| formula | symmetry | method | result |
|---|---|---|---|
| hexagonal Tl3OAt | P6_3/mmc | r²SCAN+rVV10 | distance between the nearest thallium and oxygen atoms 2.55 Å; distance between the nearest thallium and astatine atoms 3.63 Å |
| NaWF6 | C2/m | r²SCAN+U | distance between the nearest tungsten and fluorine atoms 1.90 Å; distance between the nearest sodium and fluorine atoms 2.27 Å |
| orthorhombic Ca2GeS4 | Ama2 | DFT-r2SCAN | distance between the nearest germanium and sulfur atoms 2.21 Å; distance between the nearest calcium and sulfur atoms 2.72 Å |
| rhombohedral LaPd4GaAl2 | R-3m | DFT-r2SCAN | distance between the nearest palladium and gallium atoms 2.51 Å; distance between the nearest palladium and aluminum atoms 2.55 Å; distance between the nearest lanthanum and palladium atoms 3.16 Å |
| monoclinic NiRhSe4 | P2/m | r²SCAN+rVV10 | distance between the nearest nickel and selenium atoms 2.38 Å; distance between the nearest rhodium and selenium atoms 2.45 Å |
| orthorhombic Mg5Au2Bi2 | Cmce | DFT-r2SCAN | distance between the nearest magnesium and gold atoms 2.76 Å; distance between the nearest magnesium and bismuth atoms 3.06 Å |
| monoclinic TaRh6Pt2 | C2/m | DFT-r2SCAN | d_NN(Rh–Rh) 2.64 Å; distance between the nearest rhodium and platinum atoms 2.70 Å; distance between the nearest tantalum and rhodium atoms 2.71 Å |
| Ag4ZnGa | Pmm2 | DFT-r2SCAN | distance between the nearest silver and zinc atoms 2.59 Å; distance between the nearest silver and gallium atoms 2.60 Å; d_NN(Ag–Ag) 2.84 Å |
| Ag2InSnTe4 | I-42m | r²SCAN+rVV10 | distance between the nearest silver and tellurium atoms 2.77 Å; distance between the nearest indium and tellurium atoms 2.81 Å; distance between the nearest tin and tellurium atoms 2.92 Å |
| monoclinic Na3Pb2TaSe6 | C2/m | r²SCAN+rVV10 | distance between the nearest tantalum and selenium atoms 2.60 Å; distance between the nearest sodium and selenium atoms 2.90 Å; distance between the nearest lead and selenium atoms 2.99 Å |
| SrAgSb2 | P4/nmm | r²SCAN+rVV10 | distance between the nearest silver and antimony atoms 2.81 Å; d_NN(Sb–Sb) 3.15 Å; distance between the nearest strontium and antimony atoms 3.35 Å |
| C5H3Br2N | Pnma | r²SCAN+rVV10 | distance between the nearest carbon and hydrogen atoms 1.08 Å; distance between the nearest carbon and nitrogen atoms 1.31 Å; d_NN(C–C) 1.39 Å; distance between the nearest carbon and bromine atoms 1.89 Å |
| monoclinic Tl2AgUS4 | P2/m | r²SCAN+rVV10 | distance between the nearest uranium and sulfur atoms 2.54 Å; distance between the nearest silver and sulfur atoms 2.66 Å; distance between the nearest thallium and sulfur atoms 3.11 Å |
| monoclinic Na2YMoF8 | P2/m | r²SCAN+U | distance between the nearest molybdenum and fluorine atoms 2.05 Å; distance between the nearest yttrium and fluorine atoms 2.23 Å; distance between the nearest sodium and fluorine atoms 2.27 Å |
| tetragonal ScPd7Sb2 | I4/mmm | DFT-r2SCAN | distance between the nearest palladium and antimony atoms 2.66 Å; d_NN(Pd–Pd) 2.81 Å; distance between the nearest scandium and palladium atoms 2.81 Å |
| tetragonal CsTbTe4 | P4/nbm | r²SCAN+rVV10 | d_NN(Te–Te) 2.80 Å; distance between the nearest terbium and tellurium atoms 3.20 Å; distance between the nearest cesium and tellurium atoms 3.90 Å |
| triclinic BaSrYWO6 | P-1 | r²SCAN+U | distance between the nearest tungsten and oxygen atoms 1.92 Å; distance between the nearest yttrium and oxygen atoms 2.19 Å; distance between the nearest strontium and oxygen atoms 2.58 Å; distance between the nearest barium and oxygen atoms 2.75 Å |
| tetragonal CaBiO2At | I4mm | DFT-r2SCAN | distance between the nearest bismuth and oxygen atoms 2.25 Å; distance between the nearest calcium and oxygen atoms 2.31 Å; distance between the nearest calcium and astatine atoms 3.57 Å |
| K2B12F12·4H2O | P-1 | DFT-r2SCAN | distance between the nearest hydrogen and oxygen atoms 0.96 Å; distance between the nearest boron and fluorine atoms 1.38 Å; distance between the nearest potassium and oxygen atoms 2.66 Å |
| Tl2PbCeI8 | P2/m | r²SCAN+rVV10 | distance between the nearest cerium and iodine atoms 2.98 Å; distance between the nearest lead and iodine atoms 3.17 Å; distance between the nearest thallium and iodine atoms 3.29 Å |
| monoclinic BaPt2Si2 | C2/m | DFT-r2SCAN | distance between the nearest platinum and silicon atoms 2.41 Å; distance between the nearest barium and silicon atoms 3.37 Å |
| cubic BiCu3O4 | Pm-3n | DFT-r2SCAN | distance between the nearest copper and oxygen atoms 2.01 Å; distance between the nearest bismuth and oxygen atoms 2.47 Å |
| monoclinic CsK3Bi2O5 | Cm | DFT-r2SCAN | distance between the nearest bismuth and oxygen atoms 2.02 Å; distance between the nearest potassium and oxygen atoms 2.62 Å; distance between the nearest cesium and oxygen atoms 3.00 Å |
| monoclinic SrI2·2H2O | C2/c | DFT-r2SCAN | distance between the nearest oxygen and hydrogen atoms 0.98 Å; distance between the nearest hydrogen and iodine atoms 2.61 Å; distance between the nearest strontium and oxygen atoms 2.68 Å |